According to ωB97M-V/C-PCM//B3LYP-D4, the aqueous cleavage of the In-N bond of In(OH)2(H2O)-NHIn(OH)2(H2O) (a cluster model of InN) by HF2⁻ (3 further explicit waters, etchant at 1 mol/L, a path on which the metal first binds the new group) (remark: this method missed its lab check; the metal has fewer neighbors than in many solids, so may react far more easily than its film; the metal may hold too few waters; ωB97M-V's barriers on metals are below measured ones; forms with a further bridge, which can be much lower, were left out) has a Δ‡G at 25 °C (greatest increase from the reactants or any preceding local minimum) of 77.7 kJ mol⁻¹ and a base-10 logarithm of the per-bond Eyring rate in s⁻¹ at 25 °C and an etchant concentration of 1 mol L⁻¹ of -0.8.

At the ωB97M-V/SMD//B3LYP-D4 level, Si-N bond breaking by H2O (H₃PO₄-assisted, aqueous, Si3N4 cluster model SiH(OH)₂-NHSiH₃) (associative pathway, 3 additional explicit waters, etchant concentration 1 mol/L) (remark: this method missed its lab check; ωB97M-V's Si-N barriers are far below those from measured etch rates) shows a Δ‡G at 25 °C (greatest increase from the reactants or any preceding local minimum) of 46.2 kJ mol⁻¹, a base-10 logarithm of the per-bond Eyring rate in s⁻¹ at 25 °C and an etchant concentration of 1 mol L⁻¹ of 4.7 and a log_10 of the second-order transition-state theory rate constant per bond in M⁻¹ s⁻¹ (25 °C, dilute limit) of 4.7.

According to LC-ωPBE-D3(BJ)/SMD//B3LYP-D4, the aqueous cleavage of the Ge-Si bond of GeF3-SiH3 (a cluster model of SiGe) by F⁻ (3 further explicit waters, etchant at 1 mol/L, an alternative to the lowest path found, associative path) (remark: this method missed its lab check; rough, as a constrained structure stands in for a saddle; ωB97M-V's barriers for Ge and SiGe are far above those from measured etch rates) has a Δ‡G at 25 °C (greatest increase from the reactants or any preceding local minimum) of 168.9 kJ mol⁻¹.

According to LC-ωPBE-D3(BJ)/SMD//B3LYP-D4, the oxidative reaction between the HO₂⁻ ion and the Si–H bond of Si(GeH₃)(SiH₃)₂–H (model cluster for SiGe) in aqueous medium (reactants plus 3 explicit H2O, etchant conc. 1 M, multistep oxidative route) (remark: this method missed its lab check) has a Δ‡G at 25 °C (greatest increase from the reactants or any preceding local minimum) of 121.1 kJ mol⁻¹ and a base-10 logarithm of the per-bond Eyring rate in s⁻¹ at 25 °C and an etchant concentration of 1 mol L⁻¹ of -8.4.

According to ωB97M-V/C-PCM//B3LYP-D4, the aqueous cleavage of the Si-O bond of Si(OH)2-O in the ring Si(OH)2O(SiH2O) (a cluster model of strained SiO2) by OH⁻ (3 further explicit waters, etchant at 1 mol/L, an alternative to the lowest path found, associative path) (remark: this method missed its lab check) has a Δ‡G at 25 °C (greatest increase from the reactants or any preceding local minimum) of 45.3 kJ mol⁻¹.

According to PBE0-D3(BJ)/SMD//B3LYP-D4, the aqueous cleavage of the Si-Si bond of Si(OH)3-SiH3 (a cluster model of silicon) by HF (2 further explicit waters, etchant at 1 mol/L, associative path) (remark: this method missed its lab check) has a Δ‡G at 25 °C (greatest increase from the reactants or any preceding local minimum) of 85.4 kJ mol⁻¹ and a base-10 logarithm of the per-bond Eyring rate in s⁻¹ at 25 °C and an etchant concentration of 1 mol L⁻¹ of -2.2.

At the ωB97M-V/C-PCM//B3LYP-D4 level, the aqueous cleavage of the Si-N bond of SiF3-NHSiH3 (a cluster model of silicon nitride) by HF (3 further explicit waters, etchant at 1 mol/L, associative path) (remark: this method missed its lab check; ωB97M-V's Si-N barriers are far below those from measured etch rates) shows a Δ‡G at 25 °C (greatest increase from the reactants or any preceding local minimum) of 54.7 kJ mol⁻¹ and a base-10 logarithm of the per-bond Eyring rate in s⁻¹ at 25 °C and an etchant concentration of 1 mol L⁻¹ of 3.2.

At the ωB97M-V/C-PCM//B3LYP-D4 level, the aqueous cleavage of the Ge-O bond of GeCl(OH)2-OGeH3 (a cluster model of GeO2) by HCl (3 further explicit waters, etchant at 1 mol/L, its parts already together, associative path) (remark: this method missed its lab check) shows a Δ‡G at 25 °C (greatest increase from the reactants or any preceding local minimum) of 29.1 kJ mol⁻¹ and a decadic logarithm of the Eyring–Polanyi rate per bond in s⁻¹ at 25 °C with the pre-formed etchant complex at 1 mol dm⁻³ of 7.7.